Calculated properties

According to r²SCAN+rVV10, a free-standing (001) film of 6 cation layers cut from monoclinic (P21/c) HfO2 (at +3% biaxial strain, bare) (remark: not checked against measurements) has a cation sublattice layer spacing L1–L2 (L1 at the surface, both faces averaged) of 2.661 Å, a cation sublattice layer spacing L2–L3 (L1 at the surface, both faces averaged) of 2.572 Å and a cation sublattice layer spacing L3–L4 (L1 at the surface, both faces averaged) of 2.580 Å.

At the r²SCAN+rVV10 level, a free-standing (110) film of 8 cation layers cut from polar orthorhombic (Pca21) Hf0.5Zr0.5O2 (polar axis c, Hf and Zr in alternate planes, with 4 H2O taken up on each face per 37 Å² cell) (remark: not checked against measurements) shows a cation sublattice layer spacing L1–L2 (L1 at the surface, both faces averaged) of 1.602 Å, a cation sublattice layer spacing L2–L3 (L1 at the surface, both faces averaged) of 2.034 Å, a cation sublattice layer spacing L3–L4 (L1 at the surface, both faces averaged) of 1.600 Å and a cation sublattice layer spacing L4–L5 (L1 at the surface, both faces averaged) of 2.043 Å.

According to r²SCAN+rVV10, a free-standing (001) slab of tetragonal (P42/nmc) ZrO2 with 8 cation layers (bare slab, Miller indices for a 3.6 × 3.6 × 5.2 Å cell) (remark: not checked against measurements) has a cation sublattice layer spacing L1–L2 (L1 at the surface, both faces averaged) of 2.645 Å, a cation sublattice layer spacing L2–L3 (L1 at the surface, both faces averaged) of 2.622 Å, a cation sublattice layer spacing L3–L4 (L1 at the surface, both faces averaged) of 2.610 Å and a cation sublattice layer spacing L4–L5 (L1 at the surface, both faces averaged) of 2.607 Å.